First-principles data

1. Cu8Li5Zn (space group C2/m): PET-MAD-S 1.6 (machine-learned potential) volume per atom 12.0 Å³ per atom
2. KAu2AsO4 (space group I-42m): SCAN calculated electronic band gap 0.00 eV
3. PdPtGe(100) surface (space group P4/nmm), 7.7 Å thick layer: HSE06 hybrid DFT (remark: doubtful: it includes the strain energy of another functional's geometry) surface energy per unit area 1.38 J/m²
4. Zr5TaRu8Al2 (space group P2/m): PET-OMat-S (machine-learned potential) Debye temperature from elastic constants 400.4 K
5. LaSbP2(010) surface (space group Cm), 4.0 Å thick layer: HSE06 hybrid DFT (remark: doubtful: the cells may differ in a second way, such as a distortion that only some of them made, so their differences needn't come from the stated change) calculated electronic band gap 0.98 eV
6. Hf5TaC2 (space group P3m1): HSE06 hybrid DFT density of states N(E) averaged over approximately EF ± 0.4 eV 0.556 states/eV per atom
7. Cr3Si-type Mo3Al, Ag replacing Mo (AgMo), 1 out of 24: r2SCAN+SOC substitutional energy 2.67 eV
8. yttrium scandate(10-11) surface (space group R-3), 13.6 Å thick layer: HSE06 hybrid DFT surface energy per unit area 1.74 J/m²
9. Be2ZnTe3 (space group Cc): mBEEF calculated largest energy gap near the Fermi level 2.530 eV, calculated highest occupied to lowest unoccupied eigenvalue gap 2.530 eV
10. TiV3C2P2(11-20) surface (space group P3m1), 6.1 Å thick layer: DFT (PBEsol) work function 4.34 eV
11. BaInTaO5 (space group C2/c): HSE06 hybrid DFT lattice parameter a 7.298 Å, unit-cell edge length b 9.777 Å, unit-cell parameter c 7.736 Å, mass density 6.772 g/cm³, average nearest-neighbor distance 2.084 Å, conventional unit-cell parameter β 114.3 deg
12. In3Ga2PAs4 (space group Cm), neutral Ga antisite on the As site (GaAs) (site 2 of 4), 30 atoms per supercell: r2SCAN+D3(BJ) calculated highest occupied to lowest unoccupied eigenvalue gap 0.000 eV
13. ScCo4Sb2 (space group P42/mnm), Lu substituting for Sc, 1 in 4: optPBE-vdW density of states N(E) averaged over approximately EF ± 0.4 eV 1.228 states/eV per atom, degree of spin polarisation around EF -39.97 %, net spin magnetic moment per cell 15.34 μ_B, largest local magnetic moment (spin contribution) 1.016 μ_B
14. In2GaBP4 (space group Pm): HISS calculated largest energy gap near the Fermi level 1.255 eV, calculated highest occupied to lowest unoccupied eigenvalue gap 1.255 eV
15. ZrTiN(100) surface (space group Pmn2_1), 7.9 Å thick layer: DFT-LDA density of states N(E) averaged over approximately EF ± 0.2 eV 0.881 states/eV per atom
16. FeSi-type TcSi: HSE06 hybrid DFT density of states N(E) averaged over approximately EF ± 0.4 eV 0.502 states/eV per atom